Calculated properties

When a Zn atom (bonded to 4 O; to 5 O without the defect; 2.38 Å from the defect) at an O vacancy holding one H (charge +1; as H on metal; the missing O was bonded to 1 In and 3 Zn; nearest metals Zn at 2.1 Å, Zn at 2.2 Å, Zn at 2.4 Å, In at 2.4 Å and Zn at 3.1 Å) in non-crystalline In-Zn oxide of metal composition In:Zn = 1:5 is calculated with DFT-r2SCAN (remark: such values missed their lab check; a learned potential made the glass), the ⁶⁷Zn quadrupolar coupling constant C_Q is 34.4 MHz and the EFG tensor asymmetry is 0.60.
We ran LAK on r2SCAN geometries on a Zn atom (bonded to 4 O; 2.53 Å from the defect) at an O vacancy holding two H (charge +2; as one H on metal and a hydroxyl; the missing O was bonded to 1 Ga and 3 Zn; nearest metals Ga at 1.6 Å, Zn at 2.1 Å, Zn at 2.1 Å, Zn at 2.6 Å and In at 3.4 Å) in amorphous 1:3:6 indium-gallium-zinc oxide (remark: such values missed their lab check; a learned potential made the glass) and found that its ⁶⁷Zn quadrupolar coupling constant C_Q is -28.5 MHz.